Simulation summary

crystal  space group  method  result
Ca2BaBr6  Pnma, No. 62  r2SCAN+rVV10  mean atomic volume 34.3 Å³ per atom
MoN2 (molybdenum dinitride)  P-6m2, No. 187  r2SCAN  crystallographic density D_x 7.26 g/cc; cohesive energy of the solid 5.47 eV per atom
SnHf2O6  Pbcn, No. 60  r2SCANh  mean atomic volume 12.1 Å³ per atom
TiNaSi2O6  C2/c, No. 15  PBE  crystallographic density D_x 3.31 g/cc; energy above the lowest-energy combination of other phases 17 meV atom⁻¹; cohesive energy of the solid 6.10 eV per atom
BiCaO2Br  P21/m, No. 11  HSEsol  calculated bandgap energy 4.47 eV
SnBi4Te7  P-3m1, No. 164  r2SCAN+rVV10  crystallographic density D_x 7.42 g/cc; energy above the lowest-energy combination of other phases 1 meV atom⁻¹; cohesive energy of the solid 2.87 eV per atom
ReMoB  Fmmm, No. 69  r2SCAN  mean atomic volume 11.8 Å³ per atom
FeScSi  Pnma, No. 62  PBE  crystallographic density D_x 4.85 g/cc; energy above the lowest-energy combination of other phases 8 meV atom⁻¹; cohesive energy of the solid 5.21 eV per atom; density of states at the Fermi level 1.17 per eV per atom